Simulation summary

DFT (r2SCAN) gives the point defect Cu_Ru⁰ in RuNi6Cu (space group P4/mmm) (32-atom cell, from the pure elements) (remark: doubtful: it includes the strain energy of another functional's geometry) a formation enthalpy of -0.3 eV.
BEEF-vdW predicts that Ti4BiN2S (space group P-6m2) has a theoretical electronic band gap of 0.0 eV.
DFT (r2SCAN) predicts that the (100) surface of BaAuZn2Si (space group I4mm) (6.6 Å film) has an avg. NN distance r_NN of 2.688 angstrom, a slab thickness between the outermost nuclei of 4.625 angstrom and a smallest interatomic separation of 2.437 angstrom.
AM05 predicts that In2TeS (space group Pmn2_1) (remark: doubtful: it includes the strain energy of another functional's geometry) has a formation energy of -0.4 eV per atom.
r2SCAN+rVV10 predicts that the point defect Mo_i⁰ in MoO2Cl2 (space group Cc) (30-atom cell) (remark: doubtful: the result may have an error that comes from the set-up or the analysis) has a max. atomic spin moment m_s of 1.915 Bohr magnetons.
DFT (PBEsol) predicts that Zn substituting for In in SrAu2In (space group R-3m) (1 in 8) has a D(E) averaged from about 0.4 eV below to about 0.4 eV above E_F of 0.454 states/eV per atom.
DFT-LDA predicts that the (11-20) surface of BaAgZn2 (space group R3m) (11.2 Å film) has an electron work function of 3.2 eV.
r2SCAN+rVV10 predicts that the point defect Zn_N⁰ in AcZn2VN4 (space group I-42m) (32-atom cell, from the pure elements) has a formation enthalpy of 4.5 eV.